Simulation summary

* amorphous HfO2 surface with an OH density of 6.7 nm⁻², reaction O-H* + HfCl4 → O-HfCl3* + HCl at a full inhibitor layer of dichlorodimethylsilane (bound by SiMe2Cl2 + H* → SiC2H6Cl* + HCl; 3.3 per nm²), 1.19 nm² supercell, gas pressure 10 Pa: transition-state theory on HSE06-D3(BJ)//r²SCAN+rVV10 (remark: not checked against measurements; one patch of a glass that a learned potential made; with estimated vibrations) base-10 logarithm of the per-site net rate in s⁻¹ at 150 °C, assuming no competing reactions -15.6, base-10 logarithm of the per-site net rate in s⁻¹ at 250 °C, assuming no competing reactions -12.8, base-10 logarithm of the per-site net rate in s⁻¹ at 350 °C, assuming no competing reactions -11.0